Computed values

NaMnCl3 (space group R-3) was studied in PBEsol, where its magnetic moment per atom equals 1.0 Bohr magnetons per atom.